Computed values

## CaYPd8B2 (P-31m)
LDA results
density of states within about 0.4 eV of the Fermi energy: 0.304 states/eV per atom

## BaNiCu2 (11-20) surface (R-3m), 6.2 Å slab
PBEsol results
γ_surf: 1.07 J/m²

## SnPtO4, neutral O vacancy (next to 2 Pt and 1 Sn) in a sheet, 36-atom cell
r2SCAN results
remark: doubtful
ionization potential (IP): 7.48 eV

## Pt5Al (100) surface (C2/m), 5.7 Å slab
HISS results
computed band gap: 0.00 eV